First-principles data

| Formula | System | Functional | Remark | Infrared intensity gained (per cell, as that of one line of the same height) [km/mol] |
|---|---|---|---|---|
| low-cristobalite SiO2(101) (single-silanol coverage: 4.9 nm⁻²) | gain peak (mostly the antisymmetric deformation of CH3 bonded to N) in the infrared difference spectrum (after less before, reacting groups only, field normal to the surface, 20 cm-1 line width) of the step O-SiMe3* + Sn(NMe2)4 → O-Sn(NMe2)3* + SiMe3(NMe2) (earlier: SiMe3(NMe2) binds at O-H and loses NMe2 as HNMe2), supercell cross-section 1.6 nm² | r2SCAN+rVV10 | not checked against measurements; the product may have lower forms | 20 |